r2SCAN run on K6Hg3O (C2/m), at 3 GPa finished: density of states within about 0.2 eV of the Fermi level = 0.498 states/eV per atom
LDA+U run on cubic Ca2 Fe1 O6 Zr1 (Fm3̄m), cell parameters taken from Ba₂ZrFeO₆ finished: magnetic moment = 0.4 μB/atom